Simulation summary

Compound & Symmetry & Theory & Volume [Å³/atom] \\
\hline
tetragonal Li$_{2}$AlPTe & P4/mmm, no. 123 & r2SCAN & 19.6 \\